At the r2SCAN+rVV10 level, KOsP (P4/nmm, tetragonal) shows an osmium 5d density of states at the Fermi energy per eV per osmium atom of 0.62 and a phosphorus 3p density of states at the Fermi energy per eV per phosphorus atom of 0.17.

At the r2SCAN level, Sc$_3$IrGaAl$_2$Ge$_2$ (Amm2, orthorhombic) shows a scandium 3d density of states at the Fermi energy per eV per scandium atom of 0.51, an iridium 5d density of states at the Fermi energy per eV per iridium atom of 0.19, a gallium 4s density of states at the Fermi energy per eV per gallium atom of 0.014, a gallium 4p density of states at the Fermi energy per eV per gallium atom of 0.13, an aluminum 3p density of states at the Fermi energy per eV per aluminum atom of 0.11 and a germanium 4s density of states at the Fermi energy per eV per germanium atom of 0.009.

At the r2SCAN level, SrNi$_4$Ge$_6$ (I-42m, tetragonal) shows a strontium 4d density of states at the Fermi energy per eV per strontium atom of 0.26, a nickel 3d density of states at the Fermi energy per eV per nickel atom of 0.53, a germanium 4s density of states at the Fermi energy per eV per germanium atom of 0.092 and a germanium 4p density of states at the Fermi energy per eV per germanium atom of 0.33.

At the r2SCAN level, Fe5Al8 (I-43m) shows an iron 3d density of states at the Fermi energy per eV per iron atom of 0.65 and an aluminum 3p density of states at the Fermi energy per eV per aluminum atom of 0.16.

At the r2SCAN level, Ca$_6$MgPd$_2$ (Immm, orthorhombic) shows a calcium 3d density of states at the Fermi energy per eV per calcium atom of 0.57 and a palladium 4d density of states at the Fermi energy per eV per palladium atom of 0.093.

At the r2SCAN level, Mg$_{11}$In$_9$Ga$_4$ (Cmmm, orthorhombic) shows an indium 5s density of states at the Fermi energy per eV per indium atom of 0.11, an indium 5p density of states at the Fermi energy per eV per indium atom of 0.38, a gallium 4s density of states at the Fermi energy per eV per gallium atom of 0.10 and a gallium 4p density of states at the Fermi energy per eV per gallium atom of 0.41.

At the r2SCAN level, EuHg$_2$ (P6/mmm, hexagonal) shows a europium 5d density of states at the Fermi energy per eV per europium atom of 0.82, a europium 4f density of states at the Fermi energy per eV per europium atom of 0.49 and a mercury 5d density of states at the Fermi energy per eV per mercury atom of 0.011.

According to r2SCAN, Ni$_2$Pt (I4$_1$/amd, tetragonal) has a nickel 3d density of states at the Fermi energy per eV per nickel atom of 1.43 and a platinum 5d density of states at the Fermi energy per eV per platinum atom of 0.51.

According to r2SCAN+rVV10, Y$_8$Ge$_3$Te$_5$ (R-3m, rhombohedral) has an yttrium 4d density of states at the Fermi energy per eV per yttrium atom of 0.42, a germanium 4s density of states at the Fermi energy per eV per germanium atom of 0.002, a germanium 4p density of states at the Fermi energy per eV per germanium atom of 0.081, a tellurium 5s density of states at the Fermi energy per eV per tellurium atom of 0.002 and a tellurium 5p density of states at the Fermi energy per eV per tellurium atom of 0.056.

According to r2SCAN, Ba4Sn2F (I4/mmm) has a barium 5d density of states at the Fermi energy per eV per barium atom of 0.30, a tin 5s density of states at the Fermi energy per eV per tin atom of 0.008, a tin 5p density of states at the Fermi energy per eV per tin atom of 1.24 and a fluorine 2p density of states at the Fermi energy per eV per fluorine atom of 0.007.

At the r2SCAN level, Y$_2$Rh$_4$Ga$_3$Ge (P-4m2, tetragonal) shows an yttrium 4d density of states at the Fermi energy per eV per yttrium atom of 0.68, a rhodium 4d density of states at the Fermi energy per eV per rhodium atom of 0.42, a gallium 4s density of states at the Fermi energy per eV per gallium atom of 0.037, a gallium 4p density of states at the Fermi energy per eV per gallium atom of 0.38, a germanium 4s density of states at the Fermi energy per eV per germanium atom of 0.032 and a germanium 4p density of states at the Fermi energy per eV per germanium atom of 0.58.

At the r2SCAN level, Sc4Ru2PdCu (R-3m) shows a scandium 3d density of states at the Fermi energy per eV per scandium atom of 0.43, a ruthenium 4d density of states at the Fermi energy per eV per ruthenium atom of 0.30, a palladium 4d density of states at the Fermi energy per eV per palladium atom of 0.14 and a copper 3d density of states at the Fermi energy per eV per copper atom of 0.15.

At the r2SCAN level, TaFe$_2$B$_2$ (I4/mmm, tetragonal) shows a tantalum 5d density of states at the Fermi energy per eV per tantalum atom of 0.53, an iron 3d density of states at the Fermi energy per eV per iron atom of 0.66 and a boron 2p density of states at the Fermi energy per eV per boron atom of 0.13.

At the r2SCAN level, Zr$_3$Ni$_2$Si$_4$ (C2/m, monoclinic) shows a zirconium 4d density of states at the Fermi energy per eV per zirconium atom of 0.66, a nickel 3d density of states at the Fermi energy per eV per nickel atom of 0.31 and a silicon 3p density of states at the Fermi energy per eV per silicon atom of 0.097.

At the r2SCAN level, Cu$_8$AuSe$_6$ (R-3, rhombohedral) shows a copper 3d density of states at the Fermi energy per eV per copper atom of 0.24, a gold 5d density of states at the Fermi energy per eV per gold atom of 0.59 and a selenium 4p density of states at the Fermi energy per eV per selenium atom of 0.65.

At the r2SCAN level, TiPtAu (P4/nmm, tetragonal) shows a titanium 3d density of states at the Fermi energy per eV per titanium atom of 0.73, a platinum 5d density of states at the Fermi energy per eV per platinum atom of 0.12 and a gold 5d density of states at the Fermi energy per eV per gold atom of 0.040.